Calculated properties

| crystal | system | theory | remark | surface stress σs parallel to the 5.06 Å side of the cell (+ tensile, − compressive) [N/m] | diagonal component of the surface stress tensor perpendicular to the 5.06 Å lattice vector (tension taken as positive) [N/m] | magnitude of the surface shear stress along the 5.06 Å cell edge [N/m] |
|---|---|---|---|---|---|---|
| a free-standing (100) film of 6 cation layers cut from polar orthorhombic (Pca21) ZrO2 | polar axis c, with 1 × (3 O replaced by 2 N) on each face per 26 Å² cell | r2SCAN+rVV10 | not checked against measurements | -4.02 | -3.12 | 2.72 |